{"compound": "Hg2SeTe", "space_group": "R3m", "system": "(11-20) surface, 9.1 Å film", "method": "r²SCAN", "ionization potential [eV]": 5.3}
{"compound": "orthorhombic ordered ZnS0.5Se0.5(010)", "space_group": "Pmc21", "system": "film 20.2 angstroms in thickness", "method": "PBE+D3(BJ)", "ionization potential [eV]": 5.7}